First-principles data

With r2SCAN+rVV10, we obtain for Ba$_4$SiAs$_4$ (P4$_2$/nmc, No. 137) a mean electron mass of 0.55 m_e.
With r²SCAN, we obtain for Ca$_3$BCNCl$_2$ (Pnma, No. 62) a mean electron mass of 0.70 m_e.
Calculations on Ag$_3$Ga$_2$AlSe$_6$ (I$\bar{4}$, No. 82) with r²SCAN yield a mean electron mass of 0.14 m_e.
With r²SCAN, we obtain for Sr₂PtSbO₆ (C2/m, No. 12) a mean electron mass of 11.00 m_e.
With r2SCAN+rVV10, we obtain for GaSF (P3m1, No. 156) a mean electron mass of 0.29 m_e.
With r2SCAN+U, we obtain for BaVF$_6$ (P$\bar{1}$, No. 2) a mean electron mass of 9.40 m_e.
Calculations on Na$_2$NiSi$_4$O$_{10}$ (P$\bar{1}$, No. 2) with r2SCAN+U yield a mean electron mass of 5.40 m_e.
With r2SCAN+U, we obtain for CuMnIrO$_6$ (C2/c, No. 15) a mean electron mass of 2.20 m_e.